Calculations on Al,V:HfO2, orthorhombic Pbcn, 6.25% Al + 6.25% V on cation sites (stress-free, one quasi-random Hf28Al2V2O64 cell) with r²SCAN+rVV10 yield a cell volume normalized per cation site of 35.21 Å³.
Calculations on wurtzite GaN with Zn on 37.5% of the cation sites and Mo on 12.5% of the cation sites (stress-free, one quasi-random Ga24Zn18Mo6N48 cell) with r²SCAN+rVV10 (remark: only r2SCAN+rVV10 found the lowest electronic state) yield a cell volume normalized per cation site of 23.68 Å³, a c/a ratio of 1.618 and a mean u parameter of 0.3782.
With r²SCAN+rVV10, we obtain for polar orthorhombic (Pca21) ZrO2 with N on 1.56% of the anion sites and Cl on 1.56% of the anion sites (stress-free, Zr32O62NCl cell, uniform polarization reversal through the tetragonal structure) a saddle-point volume per cation site of 34.16 Å³ and a calculated band-gap energy (at the transition state) of 4.2 eV.
Calculations on Pca2₁ HfO2:N (3.12% anion-site substitution, 1.56% of O sites vacant for charge compensation) ((001) film at -2% biaxial strain, Hf32O61N2 cell, uniform polarization reversal through the tetragonal structure) with r²SCAN+rVV10 yield a saddle-point volume per cation site of 32.25 Å³ and a calculated band-gap energy (at the transition state) of 4.1 eV.
Calculations on HfO2 (polar orthorhombic Pca2₁) doped with Sc on 6.25% of the cation sublattice and charge-balanced by vacancies on 1.56% of O sites (clamped to the polar phase's (001) plane at -2% biaxial strain, in its own lowest orientation, one quasi-random Hf30Sc2O63 cell) with r²SCAN+rVV10 yield a cell volume normalized per cation site of 33.03 Å³ and a σ∥ (mean in-plane stress, tensile positive) of -1.2 GPa.
With r²SCAN+rVV10, we obtain for ZrO2 in the tetragonal P42/nmc structure with Al replacing 12.5% of the cations, charge-balanced by vacancies on 3.12% of the O sites (clamped to the polar phase's (001) plane at +2% biaxial strain, in its own lowest orientation, one quasi-random Zr28Al4O62 cell) (remark: the tetragonal cell is distorted, and is tetragonal only on average) a cell volume normalized per cation site of 34.57 Å³ and a σ∥ (mean in-plane stress, tensile positive) of 5.5 GPa.
With r²SCAN+rVV10, we obtain for polar orthorhombic (Pca21) HfO2 with Lu on 6.25% of the cation sites and compensating vacancies on 1.56% of the O sites (clamped to the polar phase's (111) plane at 0% biaxial strain, in its own lowest orientation, one quasi-random Hf30Lu2O63 cell) a cell volume normalized per cation site of 33.39 Å³ and a σ∥ (mean in-plane stress, tensile positive) of 0.2 GPa.
Calculations on ZnO in the flat-layer P6_3/mmc-type hexagonal structure (planarity imposed), cation sites 8.33% occupied by Y and 4.17% vacant for charge neutrality (stress-free, one quasi-random Zn42Y4O48 cell) with r²SCAN+rVV10 yield a cell volume normalized per cation site of 23.03 Å³ and a c/a ratio of 1.295.
Calculations on hexagonal wurtzite AlN containing yttrium on 16.7% of cation sites, arranged as whole columns along [0001] (stress-free, Al40Y8N48 cell, lowest unconstrained path found for polarization reversal in 48 formula units) with r²SCAN+rVV10 yield a saddle-point volume per cation site of 23.13 Å³, a transition-state c/a ratio of 1.572 and a calculated band-gap energy (at the transition state) of 3.2 eV.
Calculations on HfO2 (polar orthorhombic Pca2₁) doped with Y on 12.5% of the cation sublattice and charge-balanced by vacancies on 3.12% of O sites ((001) film at 0% biaxial strain, one quasi-random Hf28Y4O62 cell, uniform polarization reversal with the polar and spacer layers swapping roles) with r²SCAN+rVV10 yield a saddle-point volume per cation site of 33.80 Å³ and a calculated band-gap energy (at the transition state) of 4.5 eV.
With r²SCAN+rVV10, we obtain for cubic rocksalt (B1) GaN with zinc and tin substituting 12.5% and 12.5% of the cations, respectively (stress-free, one quasi-random Ga36Zn6Sn6N48 cell) a cell volume normalized per cation site of 19.58 Å³.
With r²SCAN+rVV10, we obtain for Pca2_1 ZrO2:(Y,Gd) with 3.12% Y and 3.12% Gd on the cation sublattice and 1.56% charge-compensating V_O on the O sublattice (stress-free, one quasi-random Zr30YGdO63 cell, uniform polarization reversal with oxygen crossing the cation planes, through Pbcm) (remark: 4f levels left out) a saddle-point volume per cation site of 33.50 Å³ and a calculated band-gap energy (at the transition state) of 3.6 eV.
With r²SCAN+rVV10, we obtain for HfO2 (polar orthorhombic Pca2₁) doped with Eu on 12.5% of the cation sublattice and charge-balanced by vacancies on 3.12% of O sites (stress-free, one quasi-random Hf28Eu4O62 cell, lowest unconstrained path found for polarization reversal in 32 formula units) (remark: 4f levels left out) a saddle-point volume per cation site of 34.28 Å³ and a calculated band-gap energy (at the transition state) of 4.3 eV.
Calculations on wurtzite AlN with Be on 4.17% of the cation sites and Si on 4.17% of the cation sites (stress-free, one quasi-random Al44Be2Si2N48 cell, uniform polarization reversal through the layered hexagonal structure) with r²SCAN+rVV10 yield a saddle-point volume per cation site of 19.21 Å³, a transition-state c/a ratio of 1.290 and a calculated band-gap energy (at the transition state) of 3.9 eV.
With r²SCAN+rVV10, we obtain for HfO2 (polar orthorhombic Pca2₁) doped with Al on 12.5% of the cation sublattice and charge-balanced by vacancies on 3.12% of O sites (clamped to the polar phase's (001) plane at +2% biaxial strain, in its own lowest orientation, one quasi-random Hf28Al4O62 cell) (remark: the best-oriented polar phase is strongly distorted) a cell volume normalized per cation site of 33.47 Å³ and a σ∥ (mean in-plane stress, tensile positive) of 3.1 GPa.
With r²SCAN+rVV10, we obtain for Hf0.5Zr0.5O2 (polar orthorhombic Pca2₁) doped with Sr on 6.25% of the cation sublattice and charge-balanced by vacancies on 3.12% of O sites ((111) film at +2% biaxial strain, one quasi-random Hf15Zr15Sr2O62 cell, uniform polarization reversal with oxygen crossing the cation planes, through Pbcm) a saddle-point volume per cation site of 34.25 Å³ and a calculated band-gap energy (at the transition state) of 3.9 eV.
Calculations on wz-ZnO with In and compensating vacancies on 8.33% and 4.17% of the cation lattice sites, respectively (stress-free, one quasi-random Zn42In4O48 cell, lowest unconstrained path found for polarization reversal in 48 formula units) with r²SCAN+rVV10 yield a saddle-point volume per cation site of 24.28 Å³, a transition-state c/a ratio of 1.581 and a calculated band-gap energy (at the transition state) of 1.1 eV.
With r²SCAN+rVV10, we obtain for HfO2 (polar orthorhombic Pca2₁) doped with La on 6.25% of the cation sublattice and charge-balanced by vacancies on 1.56% of O sites ((001) film at -1% biaxial strain, one quasi-random Hf30La2O63 cell, uniform polarization reversal with oxygen crossing the cation planes, through Pbcm) a saddle-point volume per cation site of 32.91 Å³ and a calculated band-gap energy (at the transition state) of 3.9 eV.
With r²SCAN+rVV10, we obtain for wurtzite Al0.67Sc0.33N with Hf on 8.33% of the cation sites and C on 8.33% of the anion sites (stress-free, one quasi-random Al28Sc16Hf4C4N44 cell) a cell volume normalized per cation site of 23.78 Å³, a c/a ratio of 1.475 and a mean u parameter of 0.4084.
With r²SCAN+rVV10, we obtain for polar orthorhombic (Pca21) Hf0.5Zr0.5O2 ((101) film at 0% biaxial strain, one quasi-random Hf16Zr16O64 cell, uniform polarization reversal with the polar and spacer layers swapping roles) (remark: another path to the same state is lower) a saddle-point volume per cation site of 35.36 Å³ and a calculated band-gap energy (at the transition state) of 5.0 eV.
Calculations on GaN in the flat-layer P6_3/mmc-type hexagonal structure (planarity imposed), with Zn on 8.33% and Hf on 8.33% of cation sites (clamped to the wurtzite phase's (0001) plane at -2% biaxial strain, one quasi-random Ga40Zn4Hf4N48 cell) with r²SCAN+rVV10 yield a cell volume normalized per cation site of 22.58 Å³, a c/a ratio of 1.660 and a σ∥ (mean in-plane stress, tensile positive) of -27.9 GPa.
Calculations on antipolar orthorhombic (Pbca) Hf0.25Zr0.75O2 with Y on 6.25% of the cation sites and compensating vacancies on 1.56% of the O sites (stress-free, one quasi-random Zr23Hf7Y2O63 cell) with r²SCAN+rVV10 yield a cell volume normalized per cation site of 33.84 Å³.
Calculations on Hf0.5Zr0.5O2 (polar orthorhombic Pca2₁) doped with Gd on 6.25% of the cation sublattice and charge-balanced by vacancies on 1.56% of O sites ((001) film at +2% biaxial strain, one quasi-random Hf15Zr15Gd2O63 cell, lowest unconstrained path found for polarization reversal in 32 formula units) with r²SCAN+rVV10 (remark: 4f levels left out) yield a saddle-point volume per cation site of 35.04 Å³ and a calculated band-gap energy (at the transition state) of 3.8 eV.
Calculations on zinc blende GaN co-doped with 12.5% Mg and 4.17% Mo on the cation sites (stress-free, one quasi-random Ga40Mg6Mo2N48 cell) with r²SCAN+rVV10 yield a cell volume normalized per cation site of 23.23 Å³.